Calculations on Al_Os–V_Os defect complex in AlOs [No. 221] with r2SCAN + transition-state theory with r2SCAN vibrations (remark: this method missed its lab check on diffusion in compounds; uses lower magnetic states in which it wasn't relaxed) yield a log₁₀ of the defect's own diffusivity (cm²/s, not multiplied by defect concentration) at 300 °C of -27.5. Calculations on the reaction [C5H7O2]* + Ru(EtCp)2 → EtCp* + [C5H7O2]Ru(EtCp)* (Ru(EtCp)2 = bis(ethylcyclopentadienyl)ruthenium) at a full inhibitor layer of acetylacetone (enol) (bound by Hacac → C5H7O2* + ½ H2; 3.3 per nm²) on bare molybdenum(110) (supercell area 1.54 nm², p_gas = 10 Pa) with transition-state theory on optB88-vdW//r2SCAN+rVV10 (remark: not checked against measurements; from a constrained structure, not a true saddle; with estimated vibrations) yield a decadic logarithm of the rate coefficient in s⁻¹ for reaction out of the adsorbed state at 250 °C of -36.0. Calculations on chlorine incorporated on the oxygen sublattice complexed with nitrogen incorporated on the oxygen sublattice in baddeleyite (zirconium oxide) (charge 0, on the O site with 3 Zr at 2.05 to 2.16 Å and the O site with 4 Zr at 2.15 to 2.27 Å, atom: Cl with 5 Zr at 2.44 to 3.29 Å and 9 O at 2.63 to 3.04 Å, part of the defect) with PBEsol ΔSCF on r2SCAN geometries (remark: such values missed their lab check, which had only other elements) yield a Cl 2p binding energy minus that of chlorine substituting for oxygen in charge state +1 of -0.16 eV. Calculations on a gallium–phosphorus divacancy in zinc-blende gallium(III) phosphide (Q = +1, S = 1/2, point group ~Cs) with r2SCAN on HSE06 geometries yield an integrated spin density summed over all Ga sites of 0.08 electrons and an integrated spin density summed over all P sites of 0.92 electrons. With CCSD(T)//ωB97X-D3(BJ), we obtain for dissociative electron attachment to gas-phase Pd(O₂CH) giving Pd⁻ + O₂CH (remark: not checked against measurements) a 0 K thermochemical threshold energy of 2.62 eV. Calculations on SiH₃Cl* → SiH₃* + Cl* on the Si-terminated tetragonal WSi₂(112) surface with rev-vdW-DF2 (remark: not checked against measurements) yield a reaction energy for separately adsorbed reactants and products of -1.28 eV. With r2SCAN+rVV10//PBE0-D3(BJ), we obtain for the gas-phase reaction Nb(CH3O)5 → NbO(CH3O)4 + CH3 (remark: not checked against measurements) a ΔHr(T = 298 K) of 329.0 kJ mol⁻¹. Calculations on the initial uptake of (benzene)(1,3-cyclohexadiene)ruthenium with no inhibitor on clean TiN(100) vs. amorphous Si₃N₄ (4.3 NH₂/nm², 4.3 NH/nm²) (P_prec = 10 Pa) with transition-state theory on r2SCAN+rVV10 (no better than guessing on published processes) (remark: this method missed its lab check on sticking probabilities; first steps on ideal surfaces, not a film's selectivity; one patch of a glass that a learned potential made; the limits are for a further step that takes 1 s or no time; the slab has a lower form; this approach missed its lab check on selectivity; uptake on Si3N4 may be too low; uptake on TiN(100) may be too high) yield a lower bound on log10 of the TiN(100):Si₃N₄ uptake-rate ratio at 150 °C of 15.7, a lower bound on log10 of the TiN(100):Si₃N₄ uptake-rate ratio at 250 °C of 13.6, a lower bound on log10 of the TiN(100):Si₃N₄ uptake-rate ratio at 350 °C of 12.2, a log10(r_TiN(100)/r_Si₃N₄) upper bound (150 °C) of 20.4, a log10(r_TiN(100)/r_Si₃N₄) upper bound (250 °C) of 20.2 and a log10(r_TiN(100)/r_Si₃N₄) upper bound (350 °C) of 19.8. With PBEsol (partly with r2SCAN force constants) + T-matrix and Boltzmann transport, we obtain for iron incorporated on the carbon sublattice in zinc-blende carborundum (RTA, T = 300 K, q = +1, S = 1/2, Fe displaced into an interstitial-vacancy-like configuration, defect density 1e20 cm⁻³, without electron-phonon scattering) (remark: the same calculation in r2SCAN missed its lab check on dopants that give free carriers; the defect's scattering is probably a little low; leaves out scattering by the defect's spin or reorientation; may not be converged in the phonon mesh; from a small supercell, whose images affect the defect strongly; rough, as it relaxed to another structure than r2SCAN's; that move may be an artifact of one k-point; sensitive to a small gap between the defect's levels) a frequency below which phonons carry 50% of the heat of 1.8 THz and a cutoff phonon mean free path for 50% accumulation of κ_lat of 2900 nm. With B2GP-PLYP-D3(BJ)//ωB97X-D3(BJ), we obtain for the gas-phase dissociative electron attachment e⁻ + GeMe(SiH3) → GeMe⁻ + SiH3 (remark: not checked against measurements) a 0 K thermochemical threshold energy of 1.65 eV. With HSE06 hybrid DFT, we obtain for interstitial Zn in bixbyite In2O3 [Ia-3] (with the pure elements as reservoirs) (remark: a lower state may be missing; not checked against measurements) a formation energy (EF = Eg/2) of -0.55 eV, a most stable charge state with the Fermi level at midgap of 2 e and a formation energy E_f of the defect with charge +2 for a Fermi level at the top of the valence band of -3.15 eV. With r2SCAN+rVV10, we obtain for a surface O atom (bonded to 2 Si, and to Al of the adsorbate; 0.9 Å below the adsorbate-free surface's top heavy atom) beside reacted AlMe2Cl (split into CH3AlCl (on O) and CH3 (on Si)) on amorphous SiO₂ with 4.1 F atoms/nm² (surface concentration Γ = 0.69 nm⁻²) (remark: one small patch, and a learned potential made the glass; the surface is metastable, as it has a lower form; other products may be lower) an O–Si bond length of 1.69 Å and a length of the O-Al bond to the adsorbed species of 2.06 Å. Calculations on Hf₀.₅Zr₀.₅O₂ in the polar orthorhombic (Pca2₁) phase with anion-site N (3.12%) and compensating vacancies on 1.56% of the O sites (zero stress, single Hf₁₆Zr₁₆O₆₁N₂ SQS, single domain, axis 1 ∥ long axis, axis 3 ∥ P (fluorite reference)) with DFT-LDA (remark: not checked against measurements) yield a 33 component of the piezoelectric stress tensor e of -1.26 C/m2, a 31 component of the piezoelectric stress tensor e of -0.97 C/m2, a 32 component of the piezoelectric stress tensor e of -1.34 C/m2, a 15 component of the piezoelectric stress tensor e of -0.11 C/m2 and a 24 component of the piezoelectric stress tensor e of 0.72 C/m2. Calculations on aqueous-phase [Ag(C₃H₄N₂)(H₂O)₂]+ (T-shaped, singlet, ligand bound by 1 ring N, protonated at ring N; ligand, in any protonation state: imidazole) with ωB97M-V/SMD//B3LYP-D4 with 12 explicit outer waters yield a total outer-water charge (IAO) of 0.23 e. Calculations on AlB2-type tantalum diboride ((10-11) single crystal, transport along [-12-10], fully diffuse surface scattering (p = 0)) with r2SCAN + a Boltzmann size-effect model (remark: not checked against measurements; its bulk resistivity comes from a calculation that missed its lab check) yield a 295 K resistivity of a square nanowire, 5 nm × 5 nm cross-section of 23.1 μΩ·cm, a 295 K resistivity of a square nanowire, 10 nm × 10 nm cross-section of 17.3 μΩ·cm and a 295 K resistivity of a square nanowire, 20 nm × 20 nm cross-section of 14.4 μΩ·cm. Calculations on molybdenum incorporated on the aluminum sublattice in sapphire (aluminium oxide) (+3 charge state, 1 × 10²⁰ defects per cm³, excluding scattering by free carriers, isotropic average) with HSE06 (partly with r2SCAN force constants) + T-matrix and Boltzmann transport (remark: the same calculation in r2SCAN missed its lab check on dopants that give free carriers; the defect's scattering is probably a little low; may not be converged in the phonon mesh) yield a phonon thermal conductivity kph at 300 K for a Casimir length of 20 nm of 9.73 W/(m·K), a phonon thermal conductivity kph at 300 K for a Casimir length of 100 nm of 14.4 W/(m·K) and a phonon thermal conductivity kph at 300 K for a Casimir length of 1000 nm of 20.5 W/(m·K). With r2SCAN meta-GGA, we obtain for an In atom (bonded to 6 O; 3.22 Å from the defect) at interstitial H (charge -1; as a hydroxyl; nearest metals Ga at 2.4 Å, In at 2.6 Å, In at 2.6 Å, Zn at 3.0 Å and Ga at 3.2 Å) in amorphous phase of InGaZnO₄ (270 K/ps quench) (remark: such values missed their lab check, which had only other elements; a learned potential made the glass; it may ionize in a larger cell; metals trap two of the electrons, and in HSE06 such forms are almost never as stable as charge +1; includes a lasting rearrangement of the glass) a ¹¹⁵In nuclear quadrupole coupling constant (C_Q) of 139 MHz and an electric field gradient asymmetry parameter of 0.43. With rev-vdW-DF2//r2SCAN+rVV10, we obtain for the reaction RuO4 → RuO3* + O* (dissociative adsorption) on clean (110) surface of W (surface cell area 1.13 nm²) (remark: r2SCAN+rVV10 missed its lab check on barriers; a higher saddle may lie on the way; a lower path may exist; a structure isn't fully relaxed; other bonds change too; the path was followed in a higher electronic state; the saddle covers only a later part of the step) an energy of the transition state above the separated reactants of -7.78 eV and a reverse activation barrier Ea(rev) of 0.92 eV. Calculations on gaseous RuOF4 (name: tetrafluorooxoruthenium) with ωB97M-V//ωB97X-D3(BJ) yield a lowest-energy spin multiplicity of 1. With ωB97X-D3(BJ), we obtain for gaseous YCl2Br (name: bromodichloroyttrium) an Y(center)–Cl(ligand) distance of 2.429 Å, a R_Y–Br of 2.580 Å, a θ(Br–Y–Cl) of 120 degrees and a Cl-Y-Cl bond angle of 119 degrees. With DD-RSH-CAM, we obtain for tungsten incorporated on the gallium sublattice in zinc-blende gallium(III) antimonide (remark: an unsure finite-size correction) a spectral width of the emission at T = 300 K (e⁻ capture, initial q = +1) of 0.20 eV. Calculations on BHCl₂/Ni(111) with r2SCAN+rVV10//rev-vdW-DF2 (remark: the same calculation in rev-vdW-DF2 missed its lab check) yield an energy of adsorption (negative = exothermic) of -1.91 eV and a ΔEf (vs. HCl(g), BH₃(g), H₂(g)) of -3.69 eV. With ωB97X-D3(BJ), we obtain for gaseous LaOF⁺ (doublet, cation of: fluorooxolanthanum) a R_La–O of 2.153 Å, a R_La–F of 2.057 Å and a θ(F–La–O) of 110 degrees. With HSE06 on r2SCAN geometries, we obtain for glide on (111) with slip vector 1/6[11-2] in zinc(II) sulfide (ZnS) [No. 216] (glide-set plane, 2% in-plane biaxial compression) (remark: not checked against measurements) a γus (normal relaxation only) of 841 mJ/m² and a generalised stacking fault energy at complete slip, with relaxation restricted to the normal direction of 1.4 mJ/m². With a collision-limit estimate on CCSD(T)//PBE0-D3(BJ), we obtain for the gas-phase reaction SiCl2(NCMe) → SiCl2 + MeCN (NCMe: acetonitrile) (remark: not checked against measurements; at the collision or kT/h limit) an upper bound on log10(k∞/s⁻¹) at 200 °C of 13.0 and an upper bound on log10(k∞/s⁻¹) at 300 °C of 13.1. With DFT-LDA, we obtain for layered hexagonal GaN (layers constrained to be planar) doped with 6.25% Mg on the cation sublattice and charge-compensated by 2.08% vacancies on the N sublattice (zero stress, one Ga₄₅Mg₃N₄₇ special quasirandom structure (SQS)) (remark: not checked against measurements) a relative energy with respect to the wurtzite phase of 416.1 meV per formula unit. With GGA-PBEsol, we obtain for gold (Au) [No. 225] a cohesive energy of 3.73 eV per atom. When it is measured, the cohesive energy is 3.81 eV per atom (fcc). Calculations on an N dangling bond (back-bonded to two Si) near the nitrided SiO₂/Si(110) interface (0.3 Å into the amorphous SiO2 from interface 2, total charge +1, reaction: among the atoms of N-H + H on an anion, a step that breaks Si-Si, Si-H, Si-H and N-H and forms Si-N, Si-Si and H-H) with r2SCAN meta-GGA (remark: one path at one site in one model; a more direct path may be much lower; more than one step, with one saddle converged; a lower spin state wasn't relaxed; not checked against measurements) yield a forward energy barrier of 1.59 eV and a backward barrier of 1.41 eV. With r2SCAN+rVV10, we obtain for the reaction Hf(NEtMe)4 → C12H31HfN4* + H* (by C-H scission; Hf(NEtMe)4 = tetrakis(ethylmethylamido)hafnium) at a full inhibitor layer of 3-hexyne (bound by hexyne → C6H9* + ½ H2; 2.7 per nm²) on bare copper(111) (1.48 nm² surface unit cell) (remark: an unconfirmed saddle; the inhibitors move aside, over an unknown barrier) a d(C–H) of the reacting pair at the TS of 2.04 Å, a d(H–Cu) of the reacting pair at the TS of 1.75 Å and a d(C–Cu) of the reacting pair at the TS of 3.42 Å. Calculations on the reaction Mo(PhEt)2 → Mo(PhEt)* + PhEt (Mo(PhEt)2 = bis(ethylbenzene)molybdenum) on amorphous Ta₂O₅ surface with an OH density of 4.7 nm⁻² (1.27 nm² surface unit cell) with r2SCAN+rVV10 (remark: this method missed its lab check on barriers; a lower path may exist; from a constrained structure, not a true saddle; one patch of a glass that a learned potential made; the slab has a lower form) yield a saddle-point energy relative to the isolated reactants of 1.13 eV. Calculations on the reaction Hf-O + H2 → Hf-H + H-O of one molecule with one Hf-O bond in HfO₂ in non-crystalline form (attack on the Hf of an HfO6 unit at one 2.35 Å bond chosen for a low saddle point, leaving O shared by 3 Hf at 101° and 139° to that bond) with PBE0-D3(BJ) on r2SCAN+rVV10 geometries (remark: the same calculation in r2SCAN+rVV10 missed its lab check on reaction energies; a learned potential made the glass; other bonds change too; the search is unsure in glasses with a metal) yield a ΔrE relative to the infinitely separated molecule and glass, negative if exoergic of 0.26 eV. With r2SCAN+rVV10, we obtain for the polar Pca2₁ phase of ZrO₂ with 6.25 cat.% La and compensating vacancies on 1.56% of O sites ((111) film, in-plane biaxial strain -1%, a single quasi-random Zr₃₀La₂O₆₃ configuration) a Q_Bader(La), mean of 2.14 e, a Q_Bader(Zr), mean of 2.68 e and a Q_Bader(O), mean of -1.34 e.